First-principles data

We ran r2SCAN meta-GGA on AlB2-type B2Nb and found that its Debye temperature from elastic wave velocities is 871.9 K. Measurements on B2Nb (P6/mmm) find a Debye temperature of 701 K.
When AlCuPt2 in P4/mmm, No. 123 is calculated with GGA-PBEsol, the Debye temperature from elastic wave velocities is 352.5 K.